Simulation summary

Σ19(116) Cu GB (variant 2) with V_Cu (loose site) + V_Cu (tight site)
functional: PET-MAD (a learned potential)
segregation energy per defect: -0.636 eV
grain boundary energy (GBE): 1.27 J/m²
grain boundary excess volume: 0.559 Å

Σ7(123) tungsten grain boundary containing an interstitial boron impurity at site 1
functional: r²SCAN
segregation energy per defect: -3.48 eV
grain boundary energy (GBE): -0.432 J/m²
grain boundary excess volume: 0.503 Å

Σ3(111) twin boundary in cobalt with nitrogen replacing the host atom at the small-volume site in a 4-fold supercell
functional: r²SCAN
segregation energy per defect: 0.819 eV
grain boundary energy (GBE): 0.764 J/m²
grain boundary excess volume: 0.537 Å
RA: 0.9001 fΩ m²

form II of the copper Σ = 19 (116) grain boundary with oxygen occupying interstice 1
functional: PET-MAD (a learned potential, grain ang: 20, relaxed ang: 15)
segregation energy per defect: -0.791 eV
grain boundary energy (GBE): 0.491 J/m²
grain boundary excess volume: 0.304 Å